Computed values

gaseous Zr(OiPr), name: isopropoxozirconium
functional: ωB97X-D3(BJ)
stockholder (Hirshfeld) charge on Zr: 0.14 e
OiPr Hirshfeld charge: -0.14 e
net Hirshfeld spin population at the Zr site: 1.00
isopropoxide Hirshfeld spin population: 0.00

gas-phase dissociative ionization e⁻ + Y(iPr-fmd)2 → Y(iPr-fmd) + iPr-fmd⁺ (rearranged) + 2 e⁻, iPr-fmd: N,N'-diisopropylformamidinato
functional: B2GP-PLYP-D3(BJ)//ωB97X-D3(BJ)
remark: not checked against measurements
0 K thermochemical threshold energy: 10.40 eV

HCOOH adsorbed on bare anatase TiO2(101), coverage 0.86 per nm², intact
functional: rev-vdW-DF2//r2SCAN+rVV10
E_ad (negative values indicate attraction to the surface): -1.09 eV

rhombohedral antimony tritelluride, Ti_Sb defect
functional: DD-RSH-CAM
d_min(Ti–Te), q = 0: 2.86 Å
Ti off-site displacement, q = 0: 0.24 Å

bixbyite indium sesquioxide [Ia3̄, cubic], Si_In-N_O complex, charge +3, C1 symmetry
functional: HSE06 at r2SCAN's lattice
nitrogen–oxygen bond distance in the defect center: 1.350 Å
mean separation of the defect's silicon atom from 2 neighbouring oxygen atoms: 1.727 Å

CH₃CH₂CH₃ adsorbed on the Si-terminated NbSi₂(101̄2) surface
functional: rev-vdW-DF2
remark: this method missed its lab check
adsorption energy, with more negative values meaning stronger binding: -0.32 eV
formation energy relative to CH₄(g) and H₂(g): 1.02 eV

(3-aminopropyl)triethoxysilane adsorbed on Ru(0001), with a full layer of H in fcc hollows, coverage 0.63 per nm², intact
functional: vdW-DF2
remark: not checked against measurements; at best metastable, as a reacted form is lower in r2SCAN+rVV10
E_ad (negative values indicate attraction to the surface): -0.95 eV

gas-phase ion-pair formation e⁻ + SiMe3(Me-amd) → SiMe3⁺ + Me-amd⁻ + e⁻, Me-amd: N,N'-dimethylacetamidinato
functional: ωB97M-V//ωB97X-D3(BJ)
remark: not checked against measurements
0 K thermochemical threshold energy: 8.55 eV

bimolecular gas-phase exchange SiHCl₃ + Al(C₂H₅)₃ → SiHCl₂CH₂CH₃ + Al(C₂H₅)₂Cl
functional: ωB97X-D3(BJ)
298 K reaction entropy at 1 bar: 5.0 J/(mol K)
ZPE correction to ΔH_rxn: 4.6 kJ mol⁻¹

InGaZnO4 [P2/m], W on In's site next to a vacancy of In, with its cations ordered, in its lowest form at each charge
functional: HSE06 hybrid DFT
remark: not checked against measurements
hydrostatic strain-induced shift in formation energy for charge state q = 0 at ΔV/V = -1.5%: 4 meV
hydrostatic strain-induced shift in formation energy for charge state q = 0 at ΔV/V = +1.5%: -21 meV
change in defect formation energy at -2% biaxial strain in the (001) plane for charge state 0: -434 meV
change in defect formation energy at +2% biaxial strain in the (001) plane for charge state 0: 300 meV
change in defect formation energy at -1% strain under uniaxial stress along [100], charge state 0: -53 meV
change in defect formation energy at +1% strain under uniaxial stress along [100], charge state 0: 42 meV

gas-phase dissociative electron attachment e⁻ + AsH2(NEtMe) → AsH2⁻ + NEtMe
functional: ωB97M-V//ωB97X-D3(BJ)
remark: not checked against measurements
0 K thermochemical threshold energy: 1.01 eV

vacancy-compensated Er-doped Pca2₁ Hf₀.₅Zr₀.₅O₂, Er on 18.8% of cation sites and vacancies on 4.69% of O sites, stress-free, one quasi-random Hf13Zr13Er6O61 cell, single domain, axis 1 the long one and 3 along the polarization as counted from fluorite
functional: DFT-LDA
remark: not checked against measurements; the polar phase is strongly distorted; a more distorted form of the stress-free polar phase is lower
e31: 3.29 C m⁻²
e32: -0.11 C m⁻²
e15: 0.20 C m⁻²
e24: 0.99 C m⁻²

an extra Al atom in silicon-rich hydrogenated amorphous silicon nitride (SiN:H) with 13% H, charge +3, mean over cells' lowest sites
functional: r2SCAN meta-GGA
remark: this method missed its lab check; the glass is a bond-switching model
distance from Al to its nearest neighbor: 1.65 Å

gallium-doped 4H-SiC (P6_3mc) containing 1.0×10²¹ cm⁻³ of substitutional Ga_C (2.08% of that sublattice), periodic array of neutral dopants, site beside 4 Si (hexagonal), at the undoped r2SCAN lattice, site symmetry 3m, no spin-orbit coupling
functional: r2SCAN meta-GGA
remark: not checked against measurements; another form is close in energy, and other methods may prefer it; the valence band edge is ill-defined
calculated mean energy of the second-lowest minority-spin impurity band in the gap (above the valence band edge): 1.06 eV
calculated bottom of the second-lowest minority-spin impurity band in the gap (above the valence band edge): 0.97 eV
calculated top of the second-lowest minority-spin impurity band in the gap (above the valence band edge): 1.14 eV
filling of the second-lowest minority-spin impurity band in the gap: 50 %
share on Ga of the second-lowest minority-spin impurity band in the gap: 31 %
neighbor-atom character around Ga of the second-lowest in-gap impurity band in the minority-spin channel: 25 %

OH-terminated α-cristobalite SiO₂(101), 4.9 single SiOH/nm², reaction O-WF5* + NH3 → O-WF4(NH2)* + HF (co-reactant's ligand exchange; following O-H* + WF6 → O-WF5* + HF; the grafted W is bonded to one O of the surface), 1.63 nm² cell
functional: ωB97M-V//r2SCAN+rVV10
remark: not checked against measurements
adsorption energy before reaction, E(adsorbed) − E(separated): -0.81 eV
reaction energy for the lowest-energy site found, between separated reactants and separated products: 0.27 eV

layered hexagonal (held flat) GaN with Ca on 25% of the cation sites and Ta on 12.5% of the cation sites, stress-free, one quasi-random Ga30Ca12Ta6N48 cell
functional: r2SCAN meta-GGA
remark: not checked against measurements
total energy relative to the wurtzite structure: 230.0 meV per formula unit